Crystal  Case  Theory  Remark  Result
the reaction HCOOH* → COOH* + H* on Rh(111) precovered with 1.3 acac per nm²  1.57 nm² cell, acac: acetylacetonate  r2SCAN+rVV10//rev-vdW-DF2  the same calculation in rev-vdW-DF2 missed its lab check on clean surfaces' barriers; the slab's lower magnetic state isn't used  reaction barrier measured from the adsorbed reactant 0.42 eV; reverse activation barrier from the separately adsorbed products 1.26 eV
reaction Ir(MeCp)(cod)* → Ir(cyclo[CCH2CH2CHCHCH2CH2CH])(MeCp)* + H* on Ir(211) precovered with 1.1 (MeCp) per nm²  1.82 nm² cell, cod: 1,5-cyclooctadiene  RPBE//rev-vdW-DF2  an adsorbate's ring lies on the surface, and has nearly left its metal  reaction barrier measured from the adsorbed reactant 0.52 eV
transfer of one nitrogen atom from N<sub>2</sub>O* to the surface, leaving NO*, on Mo(110) initially covered with 2.3 Cp rings/nm²  simulation cell of 1.75 nm² in the surface plane  r2SCAN+rVV10//rev-vdW-DF2  the same calculation in rev-vdW-DF2 missed its lab check on clean surfaces' barriers; an adsorbed state may be short-lived; it may split as it lands  reaction barrier measured from the adsorbed reactant 0.48 eV
CH<sub>3</sub>CH<sub>2</sub>I* → C<sub>2</sub>H<sub>5</sub>* + I* step on the (0001) facet of Ru precovered with 1.3 COD per nm²  1.59 nm² cell, cod: 1,5-cyclooctadiene  optB88-vdW//rev-vdW-DF2  the same calculation in rev-vdW-DF2 missed its lab check on clean surfaces' barriers; further bonds break past the saddle  reaction barrier measured from the adsorbed reactant 0.15 eV; reverse activation barrier from the separately adsorbed products 1.66 eV